| compound | system | method | remark | Mo Bader charge (ground state) [e] | final-state Bader charge of Mo, including the core-hole charge [e] | spread of initial-state Mo 3d5/2 binding-energy shifts over like sites (maximum minus minimum) [eV] |
|---|---|---|---|---|---|---|
| adsorbate-free Mo(110) | surface Mo atom (bonded to 10 Mo, and to F of the adsorbate; level with the adsorbate-free surface's top heavy atom; one of 7 alike) beside the adsorbed product of the step WF4* → WF3* + F* (earlier: WF6 dissociates at its bond to F, then the fragment gives F to the face), adsorbate coverage of 0.89 per nm² | r2SCAN on r2SCAN+rVV10 geometries | the product may have lower forms | 0.17 | -0.25 | 0.26 |